Compound  Symmetry  Method  Remark  Mean atomic volume [Å3/atom]
GaInAsSb  P2/m  PET-OMAD-S (machine-learned potential)  -  29
Y2Sc3GaN6  C2/m  MACE-MPA-0 (machine-learned potential)  -  12
Cr3CoB2  Fmm2  MACE-MPA-0 (machine-learned potential)  -  9
Mn2Zn5  C2/c  PET-OMat-S (machine-learned potential)  not the ground state  14
CoNi5  P-6m2  PET-OMat-S (machine-learned potential)  -  11
Br2Cl4OsRb2  I4/mmm  SevenNet-l3i5 (machine-learned potential)  -  32
ordered InP0.8Sb0.2  I-4  r²SCAN  -  27
GeO10SiSn2Zn2  C2  SevenNet-0 (machine-learned potential)  -  13
N2Zr3  R-3c  MACE-MPA-0 (machine-learned potential)  -  15
Mo4NiTa5  P4/mmm  EAM (force field)  -  16
LaCoIr  Imma  r2SCAN+rVV10  -  17
As3Pd4Ru4Sb  P-43m  optB86b-vdW  -  17